First-principles data

Crystal, System, Functional, Remark, "TS energy shift, covered minus clean surface, gas-referenced [eV]"
the reaction RuO4* → RuO3* + O* on Ru(0001) precovered with 7.9 NH per nm², 1.02 nm² cell, r2SCAN+rVV10//rev-vdW-DF2, "the same calculation in rev-vdW-DF2 missed its lab check on clean surfaces' barriers; the layer rearranges into a higher form than its reference, and a lower one may exist; the clean surface's value is doubtful", 1.12
reaction Mo(PhEt)2* → Mo(cyclo[C(CHCH3)CHCHCHCHCH])(PhEt)* + H* on Mo(110) precovered with 9.1 O per nm², "1.75 nm² cell, PhEt: ethylbenzene", optB88-vdW//rev-vdW-DF2, the same calculation in rev-vdW-DF2 missed its lab check on clean surfaces' barriers; it binds differently on the clean surface; the clean surface's cell may differ in width, 0.68